r2SCAN run on amorphous In-Zn oxide (In:Zn = 1:2), O atom (bonded to 1 In and 2 Zn; 3.72 Å from the defect) at an O vacancy holding one H (charge +1; as H on metal; the missing O was bonded to 2 In and 2 Zn; nearest metals Zn at 1.9 Å, In at 2.1 Å, In at 2.2 Å, Zn at 2.7 Å and Zn at 3.4 Å) (remark: not checked against measurements; a learned potential made the glass; includes a lasting rearrangement of the glass; without the cell's charged background, about 0.2 eV higher per unit of positive charge; with the core hole its sign may differ) finished: initial-state O 1s core-level binding energy shift relative to the O average in the defect-free film = -0.38 eV, ΔEB(O 1s, initial state) with respect to the same site in the defect-free cell = -0.07 eV
DLPNO-CCSD(T)/CBS//B3LYP-D4 plus ωB97M-V/SMD solvation run on aqueous-phase acidic hydrolysis of the silicon–nitrogen bond by H₃O⁺ in silicon nitride modeled as the Si(NH₂)₃-NH₂ cluster, 2 further explicit waters, etchant at 1 mol/L, associative path (remark: this method missed its lab check) finished: Gibbs free energy of the reactant complex relative to the separated reactants at 25 °C = -34.8 kJ/mol, ΔG‡(TS1) vs. separated reactants (Si–O formation, 25 °C) = -18.8 kJ/mol, Gibbs free energy at 25 °C of adduct intermediate Int1 referenced to the infinitely separated reactants = -31.9 kJ/mol, relative Gibbs energy of TS2 (3 H transfers, 25 °C, separated reactants = 0) = -16.0 kJ/mol, ΔG(separated reactants → adduct Int2) at 25 °C = -106.3 kJ/mol, G_rel of the 3rd TS (Si-N bond-breaking step, T = 25 °C, zero at isolated reactants) = -66.9 kJ/mol
rev-vdW-DF2 run on reaction Rh(C2H4)2(Cp)* + O* → Rh(C2H4)2* + cyclo[CH(O)CHCHCHCH]* on Rh(111) precovered with 5.1 O per nm², 1.57 nm² cell (remark: this method missed its lab check on clean surfaces' barriers; only an estimate, as no saddle converged; the clean surface's cell may differ in width; the clean surface's value is doubtful; it binds differently on the clean surface) finished: coverage-induced shift of the transition-state energy from its clean-surface value, both relative to the gas phase = 1.35 eV
LAK on r2SCAN geometries run on amorphous In-Ga-O with In:Ga = 1:2, O atom (bonded to 2 In and 2 Ga; to 2 In and 1 Ga without the defect; 3.39 Å from the defect) at an O vacancy (charge +2; the missing O was bonded to 1 In and 2 Ga; nearest metals In at 2.4 Å, Ga at 2.5 Å, Ga at 2.6 Å, Ga at 2.8 Å and Ga at 3.2 Å) (remark: such values missed their lab check; a learned potential made the glass; includes a lasting rearrangement of the glass) finished: ¹⁷O C_Q = -1.89 MHz
r2SCAN molecular dynamics run on clean monoclinic ZrO₂(-111) surface, one impact of a neutral 25 eV Ar atom, incident along the normal, on a line that passes 0.79 Å from O 1.2 Å below the top and 1.61 Å from Zr 1.2 Å below the top, slab at 0 K, depths below the host's highest atom, negative above it (remark: one trajectory, not a mean) finished: Ek(slab) after 267.1 fs = 9.11 eV
r2SCAN+rVV10 with HSE06 band edges run on arsenic triselenide (space group C2/m), substitutional Nb impurity at the As site, on the 4i site with 6 Se neighbours at a mean 2.68 Å, in the growth that favours it most, with chemical potentials relative to the elements of -2.63 eV for Nb and -0.01 eV for As (remark: not checked against measurements) finished: E_f(q = +2, EF = E_VBM) = -0.32 eV, E_f(q = +1, EF = E_VBM) = 0.32 eV, E_f(q = 0, EF = E_VBM) = 0.99 eV, E_f(q = -1, EF = E_VBM) = 1.79 eV, E_f(q = -2, EF = E_VBM) = 2.66 eV, E_f(q = -3, EF = E_VBM) = 3.72 eV
r2SCAN run on amorphous In-Ga oxide (In:Ga = 1:5), O atom (bonded to 3 Ga; 2.99 Å from the defect) (the lower in shift of 2 such) at an O vacancy holding one H (charge +1; as H on metal; the missing O was bonded to 1 In and 2 Ga; nearest metals Ga at 2.0 Å, In at 2.1 Å, Ga at 3.0 Å, Ga at 3.1 Å and Ga at 3.6 Å) (remark: not checked against measurements; a learned potential made the glass; without the cell's charged background, about 0.2 eV higher per unit of positive charge; with the core hole its sign may differ) finished: initial-state O 1s core-level binding energy shift relative to the O average in the defect-free film = 0.59 eV, ΔEB(O 1s, initial state) with respect to the same site in the defect-free cell = 0.07 eV
r2SCAN+rVV10 run on Cl-Si(100) surface (2×1, 1 Cl on each dimer atom), etch step ClF3(g) → ClF (near the surface, with no covalent bond to it) + F (held as an anion, near the surface but with no covalent bond to it) + F (on the site's own Si), with the surface's Si-Si parted (the first reaction of ClF3 near the Si-Si dimer bond of (*Si)2(*SiCl)SiCl), 1.18 nm² cell (remark: not checked against measurements) finished: energy of adsorption before reaction (negative = favourable) = -0.29 eV
r2SCAN+rVV10 run on unsupported 6-cation-layer Hf₀.₅Zr₀.₅O₂ (001) slab cleaved from the monoclinic P21/c phase, Hf and Zr in alternate planes, 2×1 cell, bare, doped with 1 Sr for Hf and 1 O vacancy per 53 Å² cell, dopants in the outermost cation layer at the face with the lower vacuum level before doping (remark: not checked against measurements; includes a lasting rearrangement of the host) finished: mean bond-vector displacement upon doping in cation plane 1, counted from the undoped film's higher-vacuum-level face = 0.01 Å, mean bond-vector displacement upon doping in cation plane 2, counted from the undoped film's higher-vacuum-level face = 0.02 Å, mean bond-vector displacement upon doping in cation plane 3, counted from the undoped film's higher-vacuum-level face = 0.03 Å, mean bond-vector displacement upon doping in cation plane 4, counted from the undoped film's higher-vacuum-level face = 0.06 Å, mean bond-vector displacement upon doping in cation plane 5, counted from the undoped film's higher-vacuum-level face = 0.18 Å, mean bond-vector displacement upon doping in cation plane 6, counted from the undoped film's higher-vacuum-level face = 0.71 Å
r2SCAN with semicore states run on amorphous 4:1:1 indium-gallium-zinc oxide, O atom (bonded to 2 In and 1 Ga at 1.85 to 2.16 Å), defect-free, quenched sample 6 (remark: such values missed their lab check; a learned potential made the glass) finished: ¹⁷O C_Q = 4.95 MHz
PBEsol run on clean monoclinic HfO₂(-111) surface, band of the symmetric Hf-F stretch of F bonded to two Hf (mixed with the Hf-F stretch of F bonded to Hf and Mo; one mode per cell) at the reacting site after the step MoF6 → MoF5* + F*, 1.3 nm² cell (remark: other bonds also changed, which the equation doesn't show; the product may have lower forms) finished: average length of the stretching bonds = 2.122 Å
HISS run on Si occupying one C site near the interface between (1-100)-oriented 4H-SiC and its SiO₂ overlayer, 0.2 Å into the amorphous SiO2 from interface 2, at a site bonded to 1 O + 3 Si, Fermi level at the VBM of 4H-SiC, against Si and graphite (remark: one site in one model; its depth differs with its charge; not checked against measurements) finished: formation energy for a defect charge of +1 = -0.64 eV
DD-r2SCAN run on quartz (silica) (space group P3₂21), pair made of a substitutional F impurity at the O site and a substitutional Hf impurity at the Si site, in its lowest form at each charge (remark: not checked against measurements) finished: lowest principal elastic dipole moment at charge -1 and EF = Ev (positive sign: defect expands the lattice) = 2.0 eV, intermediate principal double-force moment of the defect (elastic dipole, positive = expansive), charge -1, Fermi level at the top of the valence band = 5.3 eV, most positive principal value of the elastic dipole tensor for charge state -1, Fermi level pinned at the VBM (positive for an expansive defect) = 14.0 eV
DD-r2SCAN run on α-alumina (space group R-3c), pair made of a substitutional C impurity at the Al site and a vacant O site, net spin 1 μB at charge -2 and 0 μB at charge -3, in a metastable form at charge -2 (remark: it has rearranged away from the named sites; the same atoms are lower as another defect; one charge is never the lowest (negative U); a lower electronic state was found; the carrier changes its orbital on the way; one vibration describes it poorly; such barriers missed their lab check, and real ones can be far lower) finished: classical electron-capture energy barrier from the crossing of the configuration-coordinate curves, initial charge -2 = 0.30 eV
LAK + defect scattering theory run on osmium monosilicide (space group Pm-3m), rearranged configuration of N initially on the Os site (remark: not checked against measurements; a host atom left its site as it relaxed; spin-orbit coupling would change it; another form has nearly the same energy) finished: dρ_0/dc (c → 0) = 28.2 μΩ cm per at.%
RPBE on rescaled r2SCAN geometries run on molybdenum (space group Im-3m), free-standing (110) slab, 2.9 nm thick,, 13 atomic layers, with 7.1 F atoms/nm² adsorbed in an ordered layer on the top face, 300 K, current along [1-1-1] (remark: not checked against measurements) finished: width-normalised ballistic conductance for a chemical potential shift of -0.2 eV = 38.5 G₀/nm, width-normalised ballistic conductance for a chemical potential shift of -0.1 eV = 39.2 G₀/nm, width-normalised ballistic conductance for a chemical potential shift of +0.1 eV = 40.7 G₀/nm, width-normalised ballistic conductance for a chemical potential shift of +0.2 eV = 43.4 G₀/nm